Calculated properties

non-crystalline In–Ga–Zn oxide with [In]:[Ga]:[Zn] = 1:4:1, O atom (bonded to 3 Ga at 1.85 to 1.95 Å), defect-free, melt-quenched sample 7 by r²SCAN with semicore states (remark: such values missed their lab check; a learned potential made the glass) -> ¹⁷O C_Q 6.69 MHz
amorphous ternary oxide containing indium and zinc in a mole ratio of 1 to 5, O atom (bonded to 4 Zn; 3.37 Å from the defect) at an O vacancy (charge 0; the missing O was bonded to 1 In and 3 Zn; nearest metals Zn at 1.7 Å, Zn at 1.9 Å, Zn at 2.0 Å, In at 2.6 Å and Zn at 3.1 Å) by LAK on r²SCAN geometries (remark: such values missed their lab check; a learned potential made the glass; it may ionize in a larger cell) -> ¹⁷O C_Q -2.63 MHz
amorphous ternary oxide containing gallium and zinc in a mole ratio of 1 to 2, O atom (bonded to 3 Zn; 3.68 Å from the defect) at interstitial H (charge +1; as a hydroxyl; nearest metals Zn at 2.3 Å, Zn at 2.4 Å, Ga at 2.5 Å, Zn at 2.8 Å and Zn at 3.0 Å) by r2SCAN (remark: such values missed their lab check; a learned potential made the glass) -> ¹⁷O C_Q 5.01 MHz, asymmetry η_Q of the quadrupole coupling tensor 0.71
amorphous In-Zn oxide (In:Zn = 2:1), O atom (bonded to 4 In; 3.58 Å from the defect) at interstitial H (charge +1; as a hydroxyl; nearest metals In at 2.5 Å, In at 2.6 Å, Zn at 2.7 Å, In at 2.8 Å and Zn at 2.9 Å) by r2SCAN (remark: such values missed their lab check; a learned potential made the glass) -> ¹⁷O C_Q 2.27 MHz, asymmetry η_Q of the quadrupole coupling tensor 0.59
amorphous ternary oxide containing gallium and zinc in a mole ratio of 5 to 1, O atom (bonded to 3 Ga; 3.74 Å from the defect) at interstitial H (charge +1; as a hydroxyl; nearest metals Ga at 2.3 Å, Ga at 2.3 Å, Ga at 2.5 Å, Ga at 3.3 Å and Ga at 3.3 Å) by LAK on r²SCAN geometries (remark: such values missed their lab check; a learned potential made the glass) -> ¹⁷O C_Q 4.89 MHz
amorphous In-Zn oxide (In:Zn = 1:1), O atom (bonded to 4 In; 3.45 Å from the defect) at interstitial H (charge -1; as a hydroxyl; nearest metals Zn at 2.5 Å, Zn at 2.7 Å, In at 2.8 Å, In at 2.8 Å and In at 3.0 Å) by HSE06 on r²SCAN geometries (remark: such values missed their lab check; a learned potential made the glass; it may ionize in a larger cell; metals trap two of the electrons, and in HSE06 such forms are almost never as stable as charge +1) -> ¹⁷O C_Q -2.19 MHz
amorphous ternary oxide containing indium and gallium in a mole ratio of 3 to 1, O atom (bonded to 4 In; 3.76 Å from the defect) at interstitial H (charge +1; as a hydroxyl; nearest metals Ga at 2.5 Å, In at 2.6 Å, In at 2.9 Å, In at 3.0 Å and In at 3.1 Å) by r2SCAN (remark: such values missed their lab check; a learned potential made the glass; the sign means little, as η is near 1) -> ¹⁷O C_Q 1.98 MHz, asymmetry η_Q of the quadrupole coupling tensor 1
amorphous InGaZnO₄ cooled from the melt at 3 K/ps, O atom (bonded to 1 In and 2 Ga at 1.82 to 2.13 Å), defect-free, melt-quenched sample 6 by LAK on r²SCAN geometries (remark: such values missed their lab check; a learned potential made the glass) -> ¹⁷O C_Q 5.51 MHz